crystal & method & remark & bond dissociation energy at 0 K [eV] \\
\hline
the gas-phase dissociation TiCl3(NSi2H6) → TiCl3 + NSi2H6 & PBE0-D3(BJ)//ωB97X-D3(BJ) & not checked against measurements & 3.66 \\
the gas-phase dissociation WFCl3 → WFCl2 + Cl & PBE0-D3(BJ)//ωB97X-D3(BJ) & not checked against measurements & 3.80 \\
gas-phase dissociation GeMe3(NCO) → GeMe3 + NCO & ωB97M-V//ωB97X-D3(BJ) & not checked against measurements & 4.52 \\
dissociation of MnBr(CO) into Mn(CO) and Br in the gas phase & ωB97M-V//ωB97X-D3(BJ) & not checked against measurements; a ligand is only loosely held, with no true bond & 3.27 \\